Simulation summary

- TaAl3 on AlGaAs2(110): r²SCAN with HSE06 band edges (remark: this method failed its lab check) electron injection barrier 0.66 eV, hole injection barrier 1.08 eV
- RbBr (100) with a HfS3 (001) overlayer: r²SCAN+rVV10 with HSE06 band edges hole barrier from HfS3 into RbBr 0.07 eV, electron barrier from RbBr into HfS3 -3.36 eV
- C2/c ZnSiO3(100) on P42/mnm MgF2(101): r²SCAN+rVV10 with HSE06 band edges hole barrier from ZnSiO3 into MgF2 1.48 eV, electron barrier from MgF2 into ZnSiO3 -2.61 eV
- R-3m YOF(0001) on P-3m1 HfS2(0001): r²SCAN+rVV10 W_sep 0.33 J/m2, shortest distance across the interface 3.25 Å, interfacial dipole 0.39 eV
- a-HfO2 covered by crystalline HfTi, interfacial oxygen 7 nm⁻²: r2SCAN (remark: a learned potential made the glass) vacuum WF of the gate electrode with the dielectric removed 4.023 eV, unrelaxed work of adhesion 3.550 J/m2
- HfSiS (001)/HoRh (110) stack: r²SCAN+rVV10 W_sep 1.60 J/m2, shortest distance across the interface 2.48 Å, contact potential difference Φ(HfSiS) − Φ(HoRh) 1.01 eV
- Si0.875Ge0.125/Si0.96875Sn0.03125 heterojunction, coherently strained to (001)-oriented Si: HSE06 + spin-orbit coupling electron barrier from Si0.875Ge0.125 into Si0.96875Sn0.03125 -0.044 eV, hole barrier from Si0.875Ge0.125 into Si0.96875Sn0.03125 -0.007 eV, calculated band gap Eg of Si0.875Ge0.125 1.022 eV, calculated band gap Eg of Si0.96875Sn0.03125 0.971 eV
- LaSc0.5In0.5O3/Ba0.5Pb0.5Zr0.75Ge0.25O3 heterojunction, coherently strained to (001)-oriented BaZr0.75Sn0.25O3: a dielectric-dependent hybrid + spin-orbit coupling (remark: this method failed a lab check: barrier for electrons) electron barrier from LaSc0.5In0.5O3 into Ba0.5Pb0.5Zr0.75Ge0.25O3 -1.123 eV
- a-Al2O3 covered by crystalline Hf3WC4, interfacial oxygen 4.5 nm⁻²: r2SCAN (remark: a learned potential made the glass; this method failed its lab check) effective work function 3.850 eV
- I-42d ZnSnSb2(110) on F-43m InSb(110): r²SCAN+rVV10 W_sep 1.17 J/m2, minimum film–substrate interatomic distance 2.62 Å, interfacial dipole 0.16 eV
- OsB2 deposited on β-Ga2O3 (001): r²SCAN with HSE06 band edges (remark: this method failed its lab check) electron injection barrier 0.75 eV, hole injection barrier 3.43 eV
- NaH (100)/SrTe (100) stack: r²SCAN+rVV10 W_sep 0.41 J/m2, shortest distance across the interface 2.63 Å, interfacial dipole -0.66 eV
- BaTe3 (001) with a ZnGa2O4 (100) overlayer: r²SCAN+rVV10 with HSE06 band edges hole barrier from ZnGa2O4 into BaTe3 -3.50 eV, electron barrier from BaTe3 into ZnGa2O4 -0.46 eV
- a-SiO2 covered by Cr3Pt: r²SCAN with HSE06 band edges (remark: a learned potential made the glass; doubtful) hole injection barrier 4.93 eV
- TiB (001)/LaMg2 (100) stack: r²SCAN+rVV10 W_sep 3.27 J/m2, shortest distance across the interface 2.39 Å, contact potential difference Φ(TiB) − Φ(LaMg2) 0.95 eV
- Ru (0001)/MgWO4 (−111) stack: r²SCAN+rVV10 (remark: this method failed a lab check: a work of adhesion's change between two substrates) W_sep 1.40 J/m2, interfacial work of adhesion (bounded above by 2γ of the metal) 1.40 J/m2, contact angle 125 deg